Computed values

compound; case; theory; remark; out-of-plane polarisation at the film centre normalised to the bulk value [%]
short-circuited Cr(001)/PbTiO3(001)/Cr(001) capacitor with a tetragonal P4mm film; 16 cation planes thick, ending in TiO2 below and PbO above, bcc Cr strained to fit the film, abrupt single-domain model, polarized away from the top interface; r2SCAN+rVV10; "not checked against measurements; carriers spilled into the film in r2SCAN+rVV10, so barriers and fields reflect a pinned band edge, not the interface"; 97
shorted MIM capacitor with a wurtzite Al0.67Sc0.33N(0001) dielectric and W(110) electrodes; 8 cation planes thick, ordered alloy with zigzag chains of the rarer cation, bcc W strained to fit the film, abrupt single-domain model, with 1/3 N added for each outermost cation at its top interface, polarized toward the top interface; r2SCAN+rVV10; not checked against measurements; 103
shorted metal-ferroelectric-metal structure of Pca2_1 ZrO2(111) with Ru(0001) as top and bottom electrodes; 10 cation planes thick, hcp Ru strained to fit the film, abrupt single-domain model, polarization counted from cubic fluorite; r2SCAN+rVV10; not checked against measurements; 107
Pca2_1 Hf0.5Zr0.5O2(111) ferroelectric capacitor with Ir(111) electrodes under short-circuit boundary conditions; 6 cation planes thick, ordered alloy, fcc Ir strained to fit the film, abrupt single-domain model, polarization counted from cubic fluorite, with 1/2 O removed and 1/2 F added for each outermost cation at its top interface, polarized away from the top interface; r2SCAN+rVV10; not checked against measurements; 112
short-circuited RuAl(110)/Hf0.5Zr0.5O2(001)/RuAl(110) capacitor with a ferroelectric Pca2_1 film; 8 cation planes thick, ordered alloy, CsCl-type RuAl strained to fit the film, abrupt single-domain model, polarization counted from cubic fluorite, with 1/2 H added for each outermost cation at its top interface, polarized away from the top interface; r2SCAN+rVV10; not checked against measurements; 103
shorted metal-ferroelectric-metal structure of Pca2_1 Hf0.5Zr0.5O2(111) with Ru(0001) as top and bottom electrodes; 6 cation planes thick, ordered alloy, hcp Ru strained to fit the film, abrupt single-domain model, polarization counted from cubic fluorite, with Mo in place of all the outermost cations and 1 O added for each outermost cation at its top interface, polarized toward the top interface; r2SCAN+rVV10; "not checked against measurements; the film became distorted at an interface"; 132
shorted FeCAP made of (001)-oriented Pca21 Hf0.5Zr0.5O2 and (100)-oriented, oxygen-terminated IrO2 electrodes; 8 cation planes thick, ordered alloy, rutile IrO2 strained to fit the film, abrupt single-domain model, polarization counted from cubic fluorite, with 1/2 N added for each outermost cation at its top interface, polarized toward the top interface; r2SCAN+rVV10; not checked against measurements; 86
wurtzite AlN(0001) sandwiched between short-circuited Ru(0001) electrodes; 8 cation planes thick, hcp Ru strained to fit the film, abrupt single-domain model, with 2/3 N added for each outermost cation at its top interface, polarized away from the top interface; r2SCAN+rVV10; not checked against measurements; 103